Simulation summary

Crystal & Functional & Longest silicon-iodine bond length in the adsorbate [Å] \\
\hline
SiI$_{3}$CH$_{2}$CHCH$_{2}$(ads) on IrSi(011) (b < a < c setting) with outermost Si layer & rev-vdW-DF2 & 2.52 \\